DFT results

Crystal & Case & Theory & Remark & Result \\
\hline
4H-SiC (P63mc) with Cd on 2.78% of the Si sites (1.3×10²¹ cm⁻³) & periodic array of neutral dopants, site beside 4 C (hexagonal), at the undoped r2SCAN lattice, site symmetry 3m, no spin-orbit coupling & TASK on r2SCAN geometries & not checked against measurements; another form is close in energy, and other methods may prefer it; the valence band edge is ill-defined & calculated mean energy of the majority-spin impurity band in the gap (above the valence band edge) 0.19 eV; calculated bottom of the majority-spin impurity band in the gap (above the valence band edge) -0.04 eV; calculated top of the majority-spin impurity band in the gap (above the valence band edge) 0.36 eV; filling of the majority-spin impurity band in the gap 99 %; share on Cd of the majority-spin impurity band in the gap 15 %; share on Cd's neighbors of the majority-spin impurity band in the gap 37 % \\
cubic ZnS (F-43m) with In on 1.56% of the Zn sites (4.0×10²⁰ cm⁻³) & periodic array of neutral dopants, at the undoped r2SCAN lattice, no spin-orbit coupling & TASK on r2SCAN geometries & not checked against measurements & calculated mean energy of the majority-spin impurity band in the gap (above the valence band edge) 2.85 eV; calculated bottom of the majority-spin impurity band in the gap (above the valence band edge) 2.73 eV; calculated top of the majority-spin impurity band in the gap (above the valence band edge) 2.87 eV; filling of the majority-spin impurity band in the gap 100 %; share on In of the majority-spin impurity band in the gap 37 %; share on In's neighbors of the majority-spin impurity band in the gap 53 % \\